First-principles data

According to PET-OMat-S (machine-learned potential), CsLuSTe [R3m] has a lowest optical phonon frequency at Γ (imaginary shown as negative) of 48.00 1/cm. At the r2SCAN+D3(BJ) level, Bi4P2Se3 [P-3m1] shows a lowest optical phonon frequency at Γ (imaginary shown as negative) of 20.94 1/cm. At the r²SCAN level, ordered PbHg2Se1.5S1.5 [P1] ((001) biaxial strain, ε = +2%) shows a lowest optical phonon frequency at Γ (imaginary shown as negative) of 15.12 1/cm, a direction-averaged optical dielectric constant of 8.263 and an orientationally averaged refractive index in the long-wavelength limit of 2.875. At the PET-OMat-S (machine-learned potential) level, Hf4AuN2S [P-6m2] shows a lowest optical phonon frequency at Γ (imaginary shown as negative) of 57.65 1/cm.